DFT results

According to HSE, Ca2O4V (P4_2/ncm) has a calculated lowest direct bandgap of 2.44 eV and a mass density of 3.84 g cm⁻³.
At the r²SCAN level, SrCaSeS (P4mm) shows a calculated lowest direct bandgap of 2.63 eV.
At the HSE level, AuCl (P2_1/m) shows a calculated lowest direct bandgap of 3.41 eV.
At the GGA-PBE level, CrVO4-type InO4P shows a calculated lowest direct bandgap of 2.54 eV.
At the HSE level, TlBi(SeO3)2 (P-3m1) shows a calculated lowest direct bandgap of 3.05 eV.
According to HSE, AgAsTeO6 (P312) has a calculated lowest direct bandgap of 2.79 eV.
At the r²SCAN level, CdF3Na (Im-3) shows a calculated lowest direct bandgap of 3.94 eV.
At the HSE level, Mo2NiO6 (P2_12_12) shows a calculated lowest direct bandgap of 1.92 eV and a mass density of 5.95 g cm⁻³.
At the r2SCAN+rVV10 level, N2TeTh2 (I4/mmm) shows a calculated lowest direct bandgap of 1.98 eV.
According to HSE, Ru3As2P4 (Pnnm) has a calculated lowest direct bandgap of 1.66 eV.
According to r2SCAN+rVV10, ClLi2O3V (C2/m) has a calculated lowest direct bandgap of 3.20 eV.
According to HSE, Cl2O2Sr2Zn (I4/mmm) has a calculated lowest direct bandgap of 5.09 eV, a mass density of 4.48 g cm⁻³ and an energy above the convex hull of competing phases of 26 meV atom⁻¹.
According to HSE, KMn4O8 (C2/m) has a calculated lowest direct bandgap of 2.51 eV and a mass density of 3.42 g cm⁻³.
According to HSE, Cu2ErScTe4 (P2/m) (remark: 4f levels left out) has a calculated lowest direct bandgap of 1.12 eV.
According to HSE, high-temperature cubic BaO4S has a calculated lowest direct bandgap of 6.15 eV.
According to HSE, Ba2ZnWO6 (Fm-3m) has a calculated lowest direct bandgap of 4.56 eV and a calculated SOC-corrected band gap of 4.46 eV.
According to HSE, As4BeMgMn4 (I-42m) has a calculated lowest direct bandgap of 1.21 eV.
At the r²SCAN level, O8Os2PTl (C2) shows a calculated lowest direct bandgap of 0.52 eV.
At the HSE level, AlF5Mg (Immm) shows a calculated lowest direct bandgap of 9.30 eV, a mass density of 3.04 g cm⁻³ and an energy above the convex hull of competing phases of 39 meV atom⁻¹.
According to HSE, Be3Cl2H4 (P1) has a calculated lowest direct bandgap of 6.72 eV and a mass density of 1.45 g cm⁻³.
At the r2SCAN+rVV10 level, N4Nb3O2Rb (C2/m) shows a calculated lowest direct bandgap of 1.66 eV.
According to HSE, fergusonite NbO4Y (C2/c) has a calculated lowest direct bandgap of 5.44 eV, a mass density of 5.56 g cm⁻³ and an energy above the convex hull of competing phases of -98 meV atom⁻¹. In experiments on it, the band gap is 4.1 eV and the density is 5.57 g/cm³ (β-fergusonite, calculated from cell).
At the HSE level, Li7NOTe (Ima2) shows a calculated lowest direct bandgap of 3.74 eV and a calculated SOC-corrected band gap of 3.51 eV.
At the HSE level, AuPdRbS2 (C2/m) shows a calculated lowest direct bandgap of 2.48 eV.
According to HSEsol, Hg3S2I2 (Imma) has a calculated lowest direct bandgap of 2.43 eV, a mass density of 6.92 g cm⁻³ and an energy above the convex hull of competing phases of -10 meV atom⁻¹. When it is measured, the density is 7.045 g/cm³ (orthorhombic, X-ray density).
According to HSE, CsAgSiCl6 (P21) has a calculated lowest direct bandgap of 4.16 eV.
According to HSE, H6Sr2Zn (Fm-3m) has a calculated lowest direct bandgap of 2.29 eV.
At the HSE level, Cs2H2Pd (I4/mmm) shows a calculated lowest direct bandgap of 2.09 eV.
At the HSE level, rutile SnO2 (P42/mnm) shows a calculated lowest direct bandgap of 2.93 eV, a mass density of 6.94 g cm⁻³ and an energy above the convex hull of competing phases of -459 meV atom⁻¹. Experimentally, it has a band gap of 3.5 eV (rutile) and a density of 6950 kg/m³ (tetragonal, 293 K).
According to HSE, S2TlY (P-3m1) has a calculated lowest direct bandgap of 3.05 eV.
At the HSE level, AcPS4Th2 (P2_1/c) shows a calculated lowest direct bandgap of 1.39 eV and a calculated SOC-corrected band gap of 1.33 eV.
According to HSE, F4La2Se (R-3m) has a calculated lowest direct bandgap of 4.30 eV.